First-principles data

According to WC, SrCuYSe3 (P21/m) (remark: doubtful: it includes the strain energy of another functional's geometry) has an enthalpy of formation of -1.63 eV/atom.